- silicon (100)-(2×1) with a single hydrogen on each dimer atom, etch step (*Si)2(*SiH)SiH + HBr(g) → (*Si)2(*SiH)SiBr + H2(g) (HBr replacing H), 1.18 nm² cell: r2SCAN+rVV10 (remark: this method missed its lab check on barriers) intrinsic barrier from the adsorbed state 1.11 eV, transition-state energy vs. reactants at infinite separation 0.94 eV, reverse activation barrier relative to the adsorbed products 1.89 eV, overall barrier height with desorption, max(E_j − E_i) for state j after state i 1.11 eV
- α-quartz SiO2(0001) with 9.7 geminal silanols per nm², etch step (*O)SiF3 + CF2(g) → SiF3-CF2-*O (CF2 inserting into the Si-O back bond; once the site has reacted with 1 HF), 1.44 nm² cell: r2SCAN+rVV10 (remark: this method missed its lab check on barriers; a higher saddle may lie on the way) intrinsic barrier from the adsorbed state 1.26 eV, transition-state energy vs. reactants at infinite separation 0.84 eV, backward reaction barrier 1.57 eV